Relaxed structures from a DFT study of Si on Hf's site near the interface of HfO2/SiO2 on Si(001)

They can include metastable forms and reference structures, such as a clean host or a free molecule. Learned potentials proposed many of the starting structures, and made any amorphous part.

A periodic cell (H4Hf32O130Si123, charge -2), relaxed in r2SCAN:
289
Lattice="10.8885 0 0 0 10.8885 0 1.0762 -0.3654 37.9438" pbc="T T T"
O 2.888 2.749 0.085
O 8.343 8.145 0.126
Si 9.476 9.316 0.217
Si 4.053 3.89 0.269
Si 2.019 7.069 0.339
Si 1.637 1.75 0.424
Si 4.129 9.391 0.414
Si 7.233 7.016 0.521
Si 7.566 1.854 0.596
Si 9.233 3.611 0.638
Si 0.265 8.188 1.5
Si 2.861 0.067 1.606
Si 5.7 2.821 1.633
Si 8.516 0.046 1.706
Si 3.043 5.492 1.696
Si 8.343 5.424 1.801
Si 5.661 8.224 1.755
Si 0.151 2.777 1.865
Si 4.304 1.408 2.964
Si 9.819 6.838 2.988
Si 1.55 9.554 2.984
Si 1.598 4.183 3.074
Si 4.359 6.824 3.123
Si 7.068 9.603 3.052
Si 9.819 1.307 3.197
Si 6.948 4.137 3.152
Si 5.658 0.058 4.372
Si 8.37 2.728 4.407
Si 2.961 2.76 4.365
Si 0.241 5.52 4.424
Si 2.929 8.211 4.362
Si 8.435 8.191 4.36
Si 0.289 -0.04 4.486
Si 5.662 5.492 4.523
Si 4.304 9.563 5.743
Si 1.637 1.391 5.778
Si 7.012 1.392 5.77
Si 4.278 4.097 5.797
Si 9.751 4.111 5.751
Si 1.596 6.869 5.772
Si 7.082 6.859 5.792
Si 9.764 9.515 5.793
Si 2.976 0.033 7.14
Si 8.385 0.017 7.089
Si 0.232 2.747 7.1
Si 5.663 2.745 7.12
Si 2.932 5.489 7.111
Si 8.413 5.464 7.137
Si 0.231 8.172 7.149
Si 5.679 8.211 7.11
Si 4.337 1.394 8.507
Si 9.736 1.382 8.454
Si 1.579 4.131 8.467
Si 7.021 4.098 8.482
Si 4.312 6.829 8.472
Si 9.762 6.82 8.518
Si 1.595 9.542 8.486
Si 7.047 9.563 8.48
Si 5.711 0.032 9.844
Si 11.072 -0.005 9.798
Si 8.366 2.721 9.825
Si 2.97 2.798 9.802
Si 5.663 5.46 9.833
Si 2.972 8.191 9.834
Si 8.382 8.19 9.844
Si 11.113 5.452 9.857
Si 1.579 1.393 11.046
Si 4.33 4.115 11.245
Si 9.701 4.094 11.175
Si 1.602 6.828 11.195
Si 7.007 6.826 11.197
Si 4.375 9.539 11.183
Si 9.719 9.548 11.238
Si 7.045 1.368 11.261
Si 2.982 0.095 12.364
Si 11.076 2.662 12.399
Si 8.354 5.468 12.539
Si 11.118 8.18 12.546
Si 5.687 2.737 12.621
Si 2.978 5.518 12.58
Si 5.694 8.18 12.607
Si 8.344 -0.035 12.665
Si 1.537 4.045 13.692
Si 1.683 9.613 13.711
Si 4.284 1.324 13.902
Si 9.798 1.331 13.897
Si 9.74 6.821 13.909
Si 7.028 4.125 13.995
Si 4.265 6.919 14.032
Si 7.016 9.482 14.13
Si 2.624 2.515 15.042
Si 10.937 5.182 15.046
Si 0.565 0.183 15.126
Si 8.736 2.972 15.156
Si 3.291 8.782 15.185
Si 5.101 10.406 15.198
Si 5.863 5.755 15.29
Si 8.245 7.843 15.437
O 1.575 1.383 15.6
O 9.847 4.085 15.676
O 7.062 6.764 15.763
H 0.826 5.807 16.142
O 3.044 3.314 16.405
O 8.175 2.19 16.489
O 11.194 10.244 16.534
H 5.374 -0.052 16.602
O 5.153 5.36 16.714
O 2.499 8.661 16.665
O 8.907 8.09 16.943
Si 1.282 9.36 17.498
Si 2.571 3.377 17.945
O 6.441 3.46 17.934
Si 7.858 2.676 17.994
O 10.019 5.911 18.015
O 1.051 3.98 18.082
Si 5.313 4.603 18.118
Si 9.788 7.508 18.179
O 11.231 8.239 18.199
O 9.202 3.464 18.498
O 2.632 1.903 18.588
O 3.812 4.2 18.629
Si 10.48 4.484 18.646
O 1.939 10.26 18.68
O 7.514 1.431 18.948
O 5.957 5.515 19.299
Si 2.033 0.748 19.525
O 9.028 7.765 19.628
O 11.42 1.241 19.936
O 6.657 10.043 20.008
O 10.698 4.703 20.23
Si 7.52 0.521 20.269
O 9.104 0.226 20.542
Si 6.375 5.14 20.821
O 2.905 0.563 20.871
Si 10.375 1.013 21.123
O 7.815 4.475 21.118
Si 9.197 7.979 21.228
Hf 5.975 8.759 21.325
O 5.244 4.125 21.44
O 6.382 6.622 21.504
O 7.018 1.225 21.629
O 10.356 8.934 21.649
O 3.212 5.725 21.68
Hf 9.711 4.44 21.849
O 4.107 8.193 21.82
O 10.036 2.402 21.958
O 9.31 6.553 22.06
O 7.848 8.538 22.054
O 2.8 3.11 22.162
Si 3.844 4.325 22.19
O 1.518 7.659 22.204
O 11.034 0.259 22.406
Si 2.993 7.163 22.371
O 5.378 10.24 22.57
Hf 3.102 1.018 22.781
O 11.277 4.807 23.195
Hf 0.685 9.212 23.183
Hf 7.586 6.632 23.332
O 2.582 9.935 23.294
Hf 6.554 0.827 23.52
O 4.854 1.902 23.573
O 1.57 1.797 23.784
O 6.457 4.987 23.763
O 3.807 4.548 23.854
O 8.397 1.945 24.018
O 8.853 4.873 23.989
O 3.355 7.189 24.047
O 5.873 7.619 23.985
Hf 10.424 1.476 24.056
Hf 1.814 3.804 24.226
Hf 4.415 9.196 24.153
O 11.491 7.816 24.723
Hf 10.441 6.043 24.765
O 8.764 7.471 24.763
O 10.692 10.541 24.826
Hf 5.031 5.907 24.928
O 6.172 10.134 24.88
Hf 7.479 3.594 24.978
O 3.668 0.299 25.134
O 10.975 3.025 25.324
O 6.538 1.662 25.529
O 1.37 5.464 25.522
Hf 4.488 2.184 25.704
O 5.587 4.003 25.875
O 2.675 3.003 25.968
Hf 2.205 7.299 26.062
O 3.766 8.735 26.07
O 6.707 6.275 26.219
O 8.522 9.86 26.429
O 3.795 5.952 26.49
Hf 6.724 -0.24 26.742
O 9.794 6.037 26.654
Hf 8.286 7.673 26.75
O 7.995 3.768 26.879
O 1.362 9.084 26.929
Hf 10.494 10.252 26.892
O 1.459 0.719 26.991
Hf 3.021 10.42 26.995
O 9.915 1.332 27.087
Hf 0.934 2.639 27.213
O 4.667 0.949 27.369
O 6.536 8.778 27.536
Hf 6.485 4.964 27.799
O 9.983 8.283 27.811
O 2.16 7.001 28.13
O 7.201 1.136 28.18
O 10.333 3.772 28.168
Hf 8.799 2.403 28.315
O 4.905 3.696 28.355
O 2.165 3.814 28.397
Hf 3.404 5.436 28.496
O 7.928 6.319 28.482
Hf 9.789 5.612 28.683
O 5.238 6.4 28.827
O 10.733 10.315 29.03
Hf 5.538 1.936 29.139
Hf 11.672 8.377 29.076
O 2.666 9.719 29.07
O 7.3 3.543 29.36
Hf 5.818 8.298 29.36
O 0.845 1.947 29.469
O 5.415 10.488 29.527
O 11.062 6.604 29.684
O 3.694 1.553 29.903
O 9.195 1.862 30.247
Hf 2.308 3.011 30.284
O 3.243 4.953 30.404
O 7.406 8.271 30.417
Hf 10.798 0.552 30.626
Hf 3.717 10.401 30.55
O 9.503 4.679 30.74
O 4.579 8.557 30.944
O 11.34 8.833 31.138
O 5.832 2.512 31.204
Hf 7.917 3.32 31.341
O 1.842 0.797 31.621
O 1.116 4.177 31.659
Si 10.563 4.866 31.964
Si 7.591 8.562 31.984
O 7.109 5.01 32.053
O 2.631 7.082 32.109
O 3.428 3.197 32.171
O 9.793 0.132 32.314
O 7.297 10.11 32.321
Si 10.673 8.025 32.389
O 9.052 8.096 32.365
Si 4.83 2.475 32.494
Hf 2.86 5.183 32.486
O 10.858 6.37 32.477
O 7.825 1.845 32.65
O 3.086 9.764 32.664
O 4.262 0.95 32.756
O 6.478 7.643 32.82
Si 8.33 0.349 32.941
Hf 4.064 7.973 32.948
Si 2.686 0.406 32.978
O 9.892 3.859 33.106
O 4.812 5.887 33.069
Si 6.45 5.973 33.135
O 5.442 3.209 33.811
O 11.095 8.683 33.826
O 1.947 0.766 34.327
O 2.28 5.252 34.366
O 7.26 5.812 34.521
O 8.219 0.127 34.551
Si 10.052 3.532 34.74
O 3.369 7.629 34.784
O 11.547 2.894 35.073
O 8.835 2.572 35.175
O 9.218 7.499 35.233
O 3.504 2.535 35.299
Si 10.703 8.175 35.334
Si 5.127 2.805 35.385
O 9.698 4.96 35.409
Si 2.38 6.487 35.412
Si 1.976 1.956 35.454
Si 8.51 6.074 35.54
Si 7.861 1.324 35.581
O 6.241 1.618 35.579
O 11.784 7.055 35.713
O 10.774 9.29 36.533
O 5.426 3.86 36.586
O 1.895 1.265 36.91
O 2.833 5.92 36.864
O 7.841 6.034 37.008
O 8.266 0.867 37.054
H 10.793 3.635 37.24
H 5.864 9.604 37.152
O 4.139 7.887 37.836

A periodic cell (H4Hf32O130Si123), relaxed in r2SCAN:
289
Lattice="10.8885 0 0 0 10.8885 0 1.0762 -0.3654 37.9438" pbc="T T T"
O 2.876 2.749 0.097
O 8.328 8.154 0.145
Si 4.042 3.891 0.236
Si 9.466 9.319 0.193
Si 2.003 7.063 0.297
Si 1.613 1.755 0.387
Si 4.114 9.394 0.369
Si 7.559 1.858 0.542
Si 7.222 7.01 0.49
Si 9.228 3.625 0.589
Si 0.256 8.186 1.473
Si 2.848 0.067 1.571
Si 5.693 2.818 1.6
Si 8.501 0.055 1.676
Si 3.031 5.494 1.667
Si 5.644 8.227 1.72
Si 0.133 2.787 1.835
Si 8.34 5.424 1.778
Si 4.296 1.404 2.93
Si 1.586 4.186 3.042
Si 9.814 6.838 2.962
Si 1.544 9.551 2.955
Si 7.052 9.606 3.015
Si 6.946 4.13 3.121
Si 4.35 6.824 3.089
Si 9.805 1.315 3.165
Si 2.952 2.759 4.342
Si 8.422 8.196 4.338
Si 5.646 0.057 4.353
Si 8.364 2.728 4.408
Si 0.235 5.52 4.407
Si 2.923 8.21 4.351
Si 0.275 -0.036 4.462
Si 5.657 5.487 4.498
Si 9.749 4.116 5.742
Si 4.299 9.564 5.73
Si 1.625 1.392 5.756
Si 6.998 1.386 5.757
Si 4.27 4.099 5.775
Si 1.586 6.867 5.759
Si 7.072 6.858 5.77
Si 9.752 9.52 5.772
Si 2.965 0.035 7.134
Si 8.376 0.016 7.092
Si 0.228 2.747 7.102
Si 5.652 2.748 7.118
Si 2.925 5.488 7.111
Si 8.404 5.468 7.135
Si 0.219 8.177 7.142
Si 5.674 8.21 7.108
Si 4.327 1.394 8.503
Si 9.731 1.379 8.455
Si 1.575 4.13 8.469
Si 7.013 4.1 8.479
Si 4.309 6.826 8.471
Si 9.756 6.822 8.516
Si 1.584 9.545 8.48
Si 7.04 9.561 8.482
Si 11.068 -0.006 9.814
Si 8.359 2.721 9.836
Si 2.965 2.797 9.819
Si 5.659 5.46 9.847
Si 2.961 8.192 9.841
Si 5.704 0.035 9.852
Si 11.108 5.453 9.866
Si 8.377 8.188 9.861
Si 1.573 1.393 11.063
Si 9.696 4.095 11.185
Si 1.594 6.828 11.205
Si 7 6.826 11.214
Si 4.365 9.545 11.188
Si 7.036 1.368 11.273
Si 4.326 4.116 11.26
Si 9.716 9.546 11.253
Si 2.975 0.095 12.394
Si 11.07 2.665 12.428
Si 5.684 2.736 12.648
Si 2.971 5.521 12.6
Si 8.348 5.467 12.57
Si 5.688 8.187 12.627
Si 11.115 8.178 12.57
Si 8.336 -0.032 12.686
Si 1.536 4.047 13.715
Si 1.678 9.61 13.736
Si 4.286 1.32 13.928
Si 9.792 1.329 13.921
Si 9.739 6.82 13.934
Si 7.022 4.123 14.026
Si 4.262 6.92 14.047
Si 7.01 9.487 14.153
Si 2.625 2.516 15.072
Si 10.939 5.184 15.08
Si 0.56 0.179 15.156
Si 8.731 2.963 15.194
Si 3.286 8.778 15.217
Si 5.101 10.407 15.237
Si 5.854 5.759 15.317
Si 8.243 7.848 15.466
O 1.573 1.381 15.606
O 9.845 4.083 15.682
O 7.058 6.769 15.767
H 0.835 5.812 16.166
O 3.042 3.32 16.421
O 8.179 2.177 16.517
H 5.374 -0.049 16.638
O 11.194 10.238 16.553
O 5.122 5.384 16.723
O 2.494 8.657 16.681
O 8.909 8.099 16.955
Si 1.281 9.357 17.53
O 6.443 3.494 17.895
Si 7.847 2.691 18.018
Si 2.567 3.381 17.969
O 10.011 5.912 18.002
O 1.045 3.983 18.079
Si 5.306 4.62 18.129
Si 9.784 7.505 18.199
O 11.23 8.233 18.213
O 9.199 3.471 18.505
O 2.632 1.903 18.595
O 3.81 4.205 18.641
Si 10.478 4.492 18.656
O 1.948 10.262 18.692
O 7.465 1.468 18.979
O 5.959 5.534 19.294
Si 2.035 0.751 19.542
O 9.019 7.763 19.634
O 11.418 1.239 19.933
O 6.633 10.064 20.029
O 10.706 4.728 20.229
Si 7.501 0.538 20.29
O 9.09 0.243 20.524
Si 6.378 5.168 20.819
O 2.908 0.567 20.884
Si 10.364 1.019 21.115
O 7.819 4.503 21.103
Si 9.202 7.997 21.233
O 5.25 4.149 21.433
Hf 5.967 8.784 21.358
O 6.385 6.652 21.495
O 10.369 8.952 21.625
O 7.015 1.231 21.661
O 3.212 5.745 21.665
Hf 9.709 4.449 21.846
O 4.1 8.213 21.807
O 10.028 2.412 21.944
O 9.326 6.573 22.071
O 7.856 8.561 22.061
O 2.823 3.115 22.163
Si 3.847 4.349 22.18
O 1.514 7.67 22.21
O 11.017 0.268 22.402
Si 2.993 7.181 22.366
O 5.337 10.281 22.605
Hf 3.132 1.024 22.79
O 11.289 4.796 23.18
Hf 0.685 9.227 23.178
Hf 7.59 6.653 23.325
O 2.581 9.946 23.315
Hf 6.545 0.84 23.552
O 4.859 1.933 23.626
O 1.586 1.795 23.771
O 3.803 4.586 23.839
O 6.464 5.012 23.751
Hf 10.429 1.494 24.038
O 8.397 1.951 24.023
O 8.857 4.875 23.958
O 3.357 7.216 24.046
O 5.87 7.642 23.975
Hf 1.831 3.806 24.216
Hf 4.416 9.211 24.182
Hf 10.447 6.053 24.723
O 11.488 7.836 24.724
O 8.755 7.481 24.763
O 10.675 10.568 24.828
Hf 5.033 5.916 24.915
O 6.224 10.129 24.898
Hf 7.49 3.608 24.963
O 3.7 0.295 25.151
O 10.99 3.027 25.313
O 1.371 5.472 25.505
O 6.56 1.653 25.562
Hf 4.524 2.181 25.778
O 5.597 4.008 25.839
O 2.697 2.995 25.954
Hf 2.202 7.296 26.053
O 3.759 8.741 26.091
O 6.706 6.274 26.224
O 3.797 5.946 26.479
O 8.592 9.779 26.54
O 9.759 5.985 26.579
Hf 6.799 -0.254 26.761
Hf 8.29 7.605 26.759
O 7.99 3.753 26.867
O 1.337 9.07 26.95
Hf 10.544 10.295 26.896
O 1.468 0.72 26.966
Hf 3.019 10.414 27.019
O 9.935 1.351 27.101
Hf 0.932 2.656 27.204
O 4.686 0.868 27.392
O 6.498 8.786 27.534
Hf 6.49 4.93 27.79
O 9.991 7.998 27.985
O 2.166 6.98 28.116
O 7.24 1.131 28.182
O 10.344 3.83 28.151
Hf 8.825 2.451 28.325
O 4.912 3.607 28.271
O 2.172 3.798 28.387
Hf 3.403 5.416 28.479
O 7.932 6.261 28.479
Hf 9.862 5.722 28.659
O 5.241 6.359 28.823
O 10.701 10.259 29.008
Hf 11.687 8.318 29.122
O 2.688 9.718 29.062
Hf 5.571 1.904 29.164
O 0.84 1.919 29.43
O 7.272 3.508 29.364
Hf 5.814 8.263 29.361
O 5.449 10.49 29.573
O 11.2 6.52 29.794
O 3.7 1.544 29.9
O 9.212 1.875 30.249
Hf 2.298 2.984 30.274
O 3.278 4.906 30.388
O 7.405 8.231 30.411
Hf 10.784 0.528 30.601
Hf 3.735 10.401 30.551
O 9.477 4.712 30.701
O 4.57 8.535 30.927
O 11.318 8.838 31.148
O 5.82 2.512 31.206
Hf 7.922 3.332 31.341
O 1.822 0.798 31.604
O 1.102 4.181 31.625
Si 10.551 4.887 31.911
O 7.093 5.01 32.048
Si 7.577 8.552 31.974
O 2.614 7.075 32.081
O 3.395 3.177 32.18
O 9.781 0.121 32.289
O 7.282 10.105 32.289
Si 10.655 8.019 32.394
O 9.035 8.094 32.38
Si 4.807 2.468 32.482
Hf 2.838 5.176 32.451
O 10.838 6.367 32.5
O 7.816 1.841 32.636
O 3.07 9.756 32.645
O 4.248 0.938 32.744
O 6.457 7.643 32.814
Si 8.316 0.341 32.909
Hf 4.046 7.963 32.928
Si 2.667 0.399 32.958
O 9.869 3.857 33.049
O 4.79 5.882 33.059
Si 6.428 5.973 33.122
O 5.427 3.205 33.797
O 11.089 8.681 33.827
O 1.935 0.758 34.313
O 2.258 5.245 34.341
O 8.201 0.117 34.523
O 7.236 5.815 34.514
Si 10.035 3.531 34.678
O 3.347 7.626 34.77
O 11.528 2.895 35.037
O 8.824 2.572 35.142
O 9.206 7.499 35.242
O 3.49 2.531 35.299
Si 10.695 8.167 35.323
Si 1.956 1.96 35.418
Si 5.112 2.801 35.36
O 9.687 4.955 35.365
Si 2.361 6.477 35.381
Si 7.85 1.324 35.535
Si 8.501 6.066 35.508
O 6.231 1.62 35.574
O 11.773 7.05 35.725
O 10.762 9.289 36.525
O 5.41 3.858 36.568
O 2.825 5.904 36.838
O 1.865 1.283 36.889
O 8.266 0.867 37.014
O 7.848 6.013 36.991
H 5.851 9.606 37.111
H 10.802 3.658 37.202
O 4.122 7.886 37.817

A periodic cell (H4Hf32O130Si123), relaxed in r2SCAN:
289
Lattice="10.8885 0 0 0 10.8885 0 1.0762 -0.3654 37.9438" pbc="T T T"
Si 9.48 9.274 0.023
O 2.848 2.745 0.105
O 8.311 8.145 0.058
Si 4.025 3.874 0.255
Si 1.997 7.051 0.317
Si 1.582 1.755 0.389
Si 7.2 7.017 0.43
Si 4.097 9.391 0.354
Si 7.507 1.825 0.528
Si 9.184 3.606 0.56
Si 0.23 8.182 1.427
Si 8.522 0.02 1.584
Si 2.825 0.062 1.556
Si 5.674 2.806 1.616
Si 8.306 5.423 1.733
Si 3.026 5.484 1.68
Si 5.639 8.227 1.693
Si 0.099 2.794 1.823
Si 4.271 1.392 2.926
Si 9.788 6.833 2.922
Si 1.515 9.544 2.927
Si 1.564 4.182 3.035
Si 7.063 9.605 2.967
Si 9.779 1.295 3.122
Si 6.931 4.136 3.108
Si 4.348 6.828 3.078
Si 5.647 0.047 4.323
Si 2.931 2.754 4.334
Si 2.906 8.209 4.328
Si 8.409 8.193 4.311
Si 0.255 -0.037 4.437
Si 8.349 2.719 4.378
Si 0.212 5.525 4.385
Si 5.647 5.49 4.491
Si 1.605 1.386 5.742
Si 6.983 1.385 5.737
Si 9.734 4.11 5.718
Si 1.569 6.868 5.739
Si 4.291 9.562 5.704
Si 4.254 4.099 5.761
Si 7.063 6.861 5.756
Si 9.737 9.517 5.751
Si 2.957 0.034 7.114
Si 8.363 0.016 7.074
Si 0.214 2.748 7.087
Si 5.639 2.748 7.102
Si 2.91 5.49 7.096
Si 8.394 5.466 7.118
Si 0.207 8.179 7.126
Si 5.662 8.21 7.093
Si 9.718 1.38 8.441
Si 4.315 1.394 8.49
Si 1.562 4.131 8.457
Si 7.002 4.101 8.465
Si 4.296 6.827 8.457
Si 9.746 6.822 8.502
Si 1.575 9.546 8.465
Si 7.027 9.564 8.469
Si 5.693 0.038 9.842
Si 11.059 -0.003 9.799
Si 8.349 2.724 9.825
Si 2.954 2.799 9.808
Si 5.649 5.463 9.834
Si 2.952 8.195 9.831
Si 8.367 8.191 9.848
Si 11.099 5.457 9.857
Si 1.562 1.396 11.054
Si 4.317 4.12 11.25
Si 9.686 4.099 11.178
Si 1.586 6.833 11.197
Si 6.99 6.829 11.204
Si 4.355 9.549 11.181
Si 9.707 9.551 11.242
Si 7.027 1.373 11.265
Si 2.966 0.1 12.387
Si 11.062 2.67 12.422
Si 5.677 2.743 12.641
Si 2.965 5.527 12.592
Si 8.34 5.474 12.566
Si 5.681 8.191 12.622
Si 11.109 8.186 12.562
Si 8.33 -0.026 12.679
Si 1.53 4.053 13.708
Si 1.669 9.618 13.734
Si 4.277 1.327 13.921
Si 9.784 1.336 13.919
Si 9.734 6.829 13.929
Si 7.014 4.129 14.023
Si 4.256 6.924 14.047
Si 7.006 9.493 14.149
Si 2.622 2.529 15.069
Si 10.935 5.192 15.072
Si 0.557 0.192 15.158
Si 8.726 2.973 15.194
Si 3.278 8.785 15.215
Si 5.094 10.414 15.229
Si 5.853 5.769 15.319
Si 8.245 7.857 15.47
O 1.567 1.397 15.607
O 9.84 4.094 15.679
O 7.06 6.776 15.764
H 0.83 5.818 16.16
O 3.046 3.337 16.416
O 8.18 2.195 16.526
H 5.367 -0.04 16.63
O 11.196 10.256 16.56
O 5.133 5.403 16.736
O 2.489 8.668 16.683
O 8.905 8.101 16.966
Si 1.282 9.374 17.534
O 6.467 3.527 17.92
Si 7.863 2.712 18.028
Si 2.583 3.396 17.966
O 10.026 5.927 18.017
O 1.063 3.997 18.091
Si 5.319 4.644 18.143
Si 9.786 7.519 18.212
O 11.226 8.258 18.227
O 9.221 3.482 18.514
O 2.658 1.914 18.586
O 3.825 4.218 18.646
Si 10.496 4.506 18.667
O 1.959 10.275 18.697
O 7.478 1.491 18.993
O 5.958 5.562 19.319
Si 2.056 0.769 19.538
O 9.024 7.768 19.655
O 11.442 1.271 19.925
O 6.659 10.08 20.034
O 10.721 4.743 20.242
Si 7.529 0.554 20.297
O 9.12 0.255 20.513
Si 6.396 5.188 20.837
O 2.928 0.591 20.885
Si 10.392 1.033 21.106
O 7.839 4.528 21.115
Si 9.209 8.002 21.256
Hf 5.997 8.802 21.365
O 5.287 4.161 21.468
O 6.395 6.664 21.536
O 10.379 8.956 21.643
O 7.055 1.234 21.678
O 3.253 5.765 21.702
O 10.044 2.422 21.945
Hf 9.729 4.469 21.861
O 4.142 8.234 21.893
O 9.33 6.584 22.101
O 7.868 8.575 22.089
O 2.855 3.147 22.196
Si 3.891 4.372 22.222
O 1.55 7.693 22.219
O 11.055 0.283 22.387
Si 3.022 7.193 22.414
O 5.382 10.283 22.628
Hf 3.15 1.034 22.796
O 11.305 4.815 23.184
Hf 0.704 9.237 23.184
O 2.599 9.966 23.332
Hf 7.599 6.649 23.366
Hf 6.578 0.852 23.57
O 4.884 1.94 23.629
O 1.609 1.81 23.775
O 6.484 5.021 23.843
O 3.847 4.606 23.88
Hf 10.449 1.532 24.009
O 8.422 1.969 24.044
O 8.876 4.87 23.987
O 3.366 7.222 24.089
O 5.89 7.629 24.061
Hf 1.859 3.827 24.21
Hf 4.443 9.21 24.198
O 11.479 7.841 24.731
Hf 10.45 6.038 24.771
O 8.748 7.449 24.831
O 10.664 10.603 24.806
O 6.262 10.143 24.927
Hf 7.512 3.605 25.035
Hf 5.05 5.931 25.004
O 3.737 0.304 25.153
O 11.011 3.065 25.301
O 1.397 5.479 25.505
O 6.581 1.674 25.572
Hf 4.546 2.187 25.768
O 2.724 3.012 25.941
O 5.603 4.015 25.941
Hf 2.167 7.311 26.085
O 3.729 8.76 26.103
O 6.718 6.285 26.349
O 3.781 6.02 26.542
O 8.655 9.725 26.618
O 9.826 6.014 26.653
Hf 8.341 7.551 26.838
Hf 6.869 10.626 26.79
O 1.495 0.767 26.927
O 8.015 3.75 26.924
Hf 10.575 10.406 26.872
O 1.315 9.105 26.97
Hf 3.048 10.453 27.008
O 9.953 1.435 27.093
Hf 0.946 2.706 27.193
O 4.707 0.898 27.413
O 6.47 8.832 27.594
Hf 6.529 4.915 27.897
O 1.963 6.875 28.137
O 7.287 1.14 28.199
O 10.4 3.914 28.234
O 10.013 7.889 28.162
Hf 8.894 2.492 28.417
O 4.912 3.679 28.433
O 2.239 3.771 28.37
Hf 3.418 5.44 28.516
O 8.048 6.138 28.563
Hf 9.983 5.841 28.837
O 5.253 6.392 28.887
O 2.75 9.737 29.026
O 10.681 10.298 28.96
Hf 0.845 8.465 29.123
Hf 5.609 1.897 29.207
O 0.866 1.867 29.411
O 7.285 3.444 29.417
Hf 5.811 8.319 29.439
O 5.473 10.529 29.702
O 3.722 1.542 29.907
Hf 2.307 2.949 30.238
O 9.251 1.846 30.311
O 11.164 6.842 30.253
O 7.501 8.217 30.279
O 2.967 5.092 30.403
Hf 3.71 10.424 30.59
Hf 10.854 0.476 30.677
O 9.458 4.705 30.726
O 4.485 8.52 30.969
O 11.542 9.138 31.099
O 5.788 2.549 31.244
Hf 7.874 3.234 31.42
O 1.893 0.867 31.595
O 0.968 3.821 31.638
Si 7.96 8.364 31.828
Si 10.481 4.63 31.959
Si 11.102 7.745 32.05
O 9.425 7.77 31.959
O 3.393 3.383 32.125
O 7.029 4.905 32.064
O 2.223 7.258 32.162
O 7.763 9.92 32.194
Hf 2.39 5.225 32.391
O 10 0.339 32.482
Si 4.76 2.632 32.511
O 7.737 1.683 32.628
O 11.129 5.974 32.601
O 6.835 7.56 32.699
O 3.14 9.871 32.694
O 4.208 1.118 32.831
O 4.776 6.128 32.906
Hf 3.838 7.966 32.945
Si 8.461 0.281 32.954
Si 2.681 0.502 32.992
Si 6.418 6.007 33.047
O 9.699 3.68 33.058
O 11.191 8.426 33.62
O 5.38 3.336 33.835
O 1.877 0.796 34.318
O 2.454 5.191 34.35
O 8.154 0.038 34.546
O 7.11 5.764 34.504
Si 9.93 3.445 34.713
O 3.266 7.648 34.818
O 11.464 2.908 35.042
O 9.181 7.422 35.068
Si 10.713 8.011 35.114
O 8.751 2.477 35.194
O 3.436 2.563 35.317
O 9.568 4.888 35.323
Si 1.908 1.985 35.433
Si 5.062 2.829 35.363
Si 8.411 6.041 35.433
Si 2.367 6.416 35.402
Si 7.742 1.243 35.538
O 6.136 1.593 35.512
O 11.713 6.851 35.632
O 10.792 9.147 36.336
O 5.403 3.841 36.595
O 1.819 1.294 36.896
O 2.808 5.877 36.869
O 7.8 6.042 36.936
O 8.103 0.809 37.04
H 5.819 9.599 37.086
H 10.767 3.652 37.181
O 4.111 7.87 37.817
